LAK on r2SCAN geometries run on α-Ga2O3:Si (R-3c) with 1.56% of Ga replaced by Si (6.5 × 10^20 cm^-3), non-SOC calculation, ordered array of neutral impurities, host at its undoped r2SCAN lattice constants (remark: the same calculation in HSE06 missed its lab check) finished: optical effective mass along the c axis (undoped host, rigid bands, same electron concentration) = 0.389 m0, free-carrier optical mass for light polarized perpendicular to c (rigid-band host, equal electron concentration) = 0.371 m0
rev-vdW-DF2 run on bare Mo(110), band of the bend of SiH bonded to three Mo (the higher in wavenumber of 2 such; one mode per cell) at the reacting site after the step SiH3(NiPr2) → SiH3* + NiPr2*, 1.1 nm² cell (remark: not checked against measurements; the product may have lower forms) finished: integrated IR absorption intensity per cell, polarised along the surface normal = 0.0 km/mol
r2SCAN + transition-state theory run on interstitial H in amorphous InGaZnO4 (cooled at 270 K/ps), 168-atom sample no. 4 (remark: a learned potential made the glass; not checked against measurements) finished: DH/DD at 100 °C = 1.9
rev-vdW-DF2 run on CH3CH2CH2CH3 on Al-terminated Ni2Al3(10-11) finished: ΔZPE_ads = -0.01 eV, adsorbate net charge from Bader charge analysis = -0.10 e, work function shift on adsorption at 1 adsorbate per 1.21 nm² = -0.24 eV, wavenumber of the stiffest harmonic adsorbate mode = 3006 cm^-1